DFT results

Q: What does ωB97M-V//r²SCAN+rVV10 with a CCSD(T) cluster correction give for the reaction N-SiCl3* + H → N-SiCl2* + HCl (ligand's removal by a hydrogen atom; following N-H* + SiCl4 → N-SiCl3* + HCl; the grafted Si is bonded to one NH of the surface) on β-Si3N4(0001) bearing 6.0 NH2 groups and 6.0 NH groups per nm² (surface supercell of 1.50 nm²) (remark: not checked against measurements; a lower path may exist)?
A: The activation barrier (from the adsorbed state) is 0.85 eV, the transition-state energy (relative to the separated reactants) is 0.88 eV, the reverse barrier (from the adsorbed products) is 0.71 eV and the overall barrier (largest rise from any state to a later one, desorption included) is 0.88 eV.

Task: estimate the ωB97M-V//r²SCAN+rVV10 result for the reaction C11H19O2* + H2 → Hthd + H* at a full inhibitor layer of 2,2,6,6-tetramethyl-3,5-heptanedione (enol) (bound by Hthd + OH* → C11H19O2* + H2O; 1.4 per nm²) on amorphous SiO2 with 4.1 OH/nm² (supercell area of 1.45 nm²) (remark: r2SCAN+rVV10 missed its lab check on layers' densities and losses; one patch of a glass that a learned potential made; the reference surface relaxed to a lower form; the slab has a lower form).
Answer: activation barrier (from the adsorbed state) 2.16 eV, transition-state energy (relative to the separated reactants) 2.05 eV, reaction energy (from the separated reactants to the adsorbed products) 0.61 eV, reaction energy (from the separated reactants to the separated products) 1.62 eV and desorption energy of the gaseous product 1.01 eV